Computed values

We ran vdW-DF on Co2InB2 (cobalt indium boride) in Cmmm, #65 and found that its density of states within about 0.4 eV of the Fermi level is 0.528 states/eV per atom.